We ran PBE+D3(BJ) on tetragonal InHCl2 [P4/mmm] and found that its theoretical bandgap is 0.0 eV.